DFT results

1. Cl diffusion along the coincidence interface of Cu(111) with Ru(0001), matched at 13:12 surface cells, rotated by 16.1°, Ru strained by -2.7% and -2.7%: RPBE (remark: the same calculation in r2SCAN missed its lab check; an idealized interface) energy of substitutional Cl above the most favourable Cl configuration there 0.00 eV, energy of substitutional Cl paired with an Cu-site vacancy, relative to the lowest-energy Cl state there 0.00 eV, excess energy of interstitial or interstitialcy Cl over the most favorable Cl state there 1.11 eV
2. cubic Y2O3 in Ia-3, vacancy of Y, on the Y site with 6 O neighbours at a mean 2.28 Å, net spin 3 μB at charge +2 and 2 μB at charge +1: DFT-HSE06 (remark: the spin is unsure) ε(2+/+) − E_v 0.68 eV, E_c − ε(2+/+) 4.98 eV
3. hydroxylated monoclinic ZrO2(-111), with 4.5 bridging OH per nm², O atom (bonded to O and 3 Zr of the surface) of adsorbed atomic O, coverage 0.75 per nm²: HSE06 ΔSCF on r2SCAN+rVV10 geometries (remark: its lab check passed, but had no case like this; a bond of the surface opens; less sure, as electrons probably drifted into a level that the hole pulls down) BE(O 1s) relative to E_vac of the surface prior to adsorption (single-line experimental calibration) 537.00 eV, XPS chemical shift of O 1s from the substrate component 2.37 eV
4. aqueous conversion of [Mn(C5H7O2)(OH)(H2O)2] (distorted trigonal bipyramidal, sextet, ligand bound by 2 carbonyl O) to [Mn(C5H7O2)(OH)(H2O)] (tetrahedral, sextet, ligand bound by 2 carbonyl O), balanced by liquid water; ligand, in any protonation state: acetylacetonate: r2SCAN-D4/SMD//B3LYP-D4 with no outer waters (remark: not checked against measurements) standard free energy change ΔG° at 25 °C 6.6 kJ/mol
5. gas-phase dissociative electron attachment e⁻ + MoO2H(iPr-amd) → MoO2H⁻ + iPr-amd, iPr-amd: N,N'-diisopropylacetamidinato: r2SCAN-D4//ωB97X-D3(BJ) (remark: not checked against measurements) reaction threshold energy from thermochemistry at 0 K 2.37 eV
6. regular Si-O bond near the interface of HfO2/nitrided SiO2 on Si(001), 1.4 Å into the amorphous SiO2 from interface 2, the first interface of SiO2 with HfO2, total charge 0, reaction: among the atoms of Si-O + a free H atom, a step that breaks Hf-O and Hf-O and forms Hf-O, Hf-O, Hf-O and O-H: LC-ωPBE (remark: one path at one site in one model; a more direct path may be much lower; the path may cross electronic states; may include a change elsewhere in the stack; not checked against measurements) E_a,fwd 1.30 eV
7. fluorine incorporated in place of oxygen in an amorphous oxide of In, Ga and Zn in the atomic ratio 5:1:3: DD-PBE0 (remark: a learned potential made the glass; not checked against measurements; the sites that gave a value needn't be typical) width (standard deviation) of the distribution over sites of V_O filling energies (from half a molecule of F2, charge going from 0 to +1, E_F = E_CBM) 0.45 eV, width (standard deviation) of the distribution over sites of V_O filling energies (from half a molecule of F2, charge going from +2 to +1, E_F = E_CBM) 0.36 eV
8. antiparallel bilayer of CdI2-type ZnI2 sliding from AbC AcB to AbC BaC stacking, stacking sequence read from the bottom up, capital letters denote anions: DFT (LDA) (remark: not checked against measurements) a (fixed at the monolayer value) 3.941 Å, shift in the vacuum electrostatic potential step, Δ(V_above − V_below) -15.6 mV, switchable P_2D (half the absolute change in vertical dipole per area) 0.069 pC/m, energy barrier for interlayer sliding 15.60 meV per unit cell, barrier height per unit area along the sliding path 1.160 meV/Å², max. interlayer shear stress 256 MPa
9. α-cristobalite SiO2(101) with 4.9 single silanols per nm², etch step (*CH2)2(*O)SiF + HF(g) + H2O(g) → (*CH2)2SiF2 + *OH + H2O(g) (HF breaking the Si-O back bond, with H2O as the proton's relay; CH2 in place of two of the site's O neighbours), 1.63 nm² cell: RPBE//r2SCAN+rVV10 (remark: r2SCAN+rVV10 missed its lab check on barriers; a higher saddle may lie on the way; a lower path may exist; the saddle covers only a later part of the step) activation energy from the adsorbed state 2.83 eV, ΔE_TS vs. isolated reactants 2.02 eV
10. MFM capacitor at 0 V (ferroelectric: Pca21 Hf0.5Zr0.5O2 (111), both electrodes: Pt (111)), 6 cation planes thick, ordered alloy, fcc Pt strained to fit the film, abrupt single-domain model, polarization counted from cubic fluorite, with 1 O removed for each outermost cation at its top interface, at the bottom electrode: TASK on r2SCAN+rVV10 geometries (remark: the same calculation in r2SCAN+rVV10 missed its lab check; an electrode reconstructed; includes any change in the interface's bonding) n-type SBH difference between polarization states (away from minus toward the electrode) -0.21 eV
11. gas-phase reaction WCl5 + HBr → WBrCl4 + HCl: ωB97M-V//ωB97X-D3(BJ) (remark: this method missed its lab check on activation energies; strong spin-orbit coupling is left out) enthalpy barrier at 298 K with respect to the free reactants on the doublet potential energy surface 11.6 kJ/mol
12. bare GaP(110) surface, etch step SOCl2(g) → Cl (on 1 Ga) + SOCl (on 1 P) (SOCl2 breaking its S-Cl bond), 1.25 nm² surface cell: rev-vdW-DF2//r2SCAN+rVV10 (remark: not checked against measurements) reactant adsorption energy before reaction (negative means binding) -0.71 eV, reaction energy relative to the separated reactants -1.64 eV
13. the aqueous cleavage of the Si-N bond of Si(NH2)(OH)2-NH2 (a cluster model of silicon nitride) by HO2⁻ (keeping its O-O bond), 3 further explicit waters, etchant at 1 mol/L, associative path: r2SCAN-D4/SMD//B3LYP-D4 (remark: this method missed its lab check) Gibbs free energy of the reactant complex relative to the separated reactants at 25 °C -0.8 kJ/mol, ΔG of TS1 for Si-O bond formation at 25 °C with respect to the separate reactants 25.7 kJ/mol, ΔG(INT1, adduct) at 25 °C relative to separated reactants 12.0 kJ/mol, Gibbs free energy of TS2 (2 H transfers) relative to the separated reactants at 25 °C 19.7 kJ/mol, free energy of intermediate 2 (an adduct) with respect to the isolated reactants at 25 °C -10.5 kJ/mol, ΔG(TS3, Si–N cleavage) vs. separated reactants at 25 °C 1.7 kJ/mol
14. zinc-blende GaAs in F-43m, B on Ga's site next to Ga on As's site, charge -1, spin 1/2, about Cs symmetry, nucleus: As with 4 Ga at 2.45 to 2.51 Å, 3.95 Å from the atom with the most spin, mean of 2 alike: r2SCAN on HSE06 geometries ⁷⁵As NQCC 22.6 MHz, spin density integrated over the atom's Voronoi cell 0.076 electrons
15. Si on Ga's site near the interface of SiO2 on the polar faces of GaN, 3.3 Å into the GaN from interface 1, the Ga face, (0001), of GaN against SiO2, at a site bonded to 4 N: TASK (remark: one site in one model; one charge is only metastable; the same calculation in HSE06 missed its lab check) trap energy E_T − E_V for the 0/-1 transition, with respect to the GaN valence band 3.35 eV
16. amorphous oxide of In and Ga in the atomic ratio 1:2, O atom (of a hydroxyl; neighbours Ga at 1.87 Å (which has 4 O), Ga at 1.96 Å (6 O); H at 0.976 Å; 0.98 Å from the defect) at interstitial H (charge +1; as a hydroxyl; nearest metals Ga at 2.4 Å, Ga at 2.5 Å, In at 3.0 Å, Ga at 3.2 Å and Ga at 3.3 Å): HSE06 on r2SCAN geometries (remark: such values missed their lab check; a learned potential made the glass; includes a lasting rearrangement of the glass) ¹⁷O quadrupolar coupling constant C_Q 6.95 MHz, η_Q 0.68